Calculated properties

At the vdW-DF2 level, a neutral Au-on-Si antisite (Au_Si) (3-fold site) in monoclinic Au₂Y₂Si₃ in P2₁/m, monoclinic (28-atom cell, from the pure elements) (remark: doubtful: it includes the strain energy of another functional's geometry) shows an E_f of -0.33 eV.

At the PET-OMat-S (machine-learned potential) level, a neutral Nb vacancy (site 1 of 4) in TiNb15 in Pm-3m (32-atom cell, Ti-rich) shows an E_f of 2.46 eV.

According to r2SCAN, a neutral vacancy on the Hf sublattice (V_Hf) (12-fold site) in monoclinic Hf₃PTe₃ in P2₁/m, monoclinic (28-atom cell, from the pure elements) has an E_f of 2.84 eV.

At the r2SCAN level, a neutral Na-on-Be antisite (Na_Be) in hexagonal BeNaP in P6₃/mmc, hexagonal (54-atom cell, from the pure elements) shows an E_f of 2.58 eV.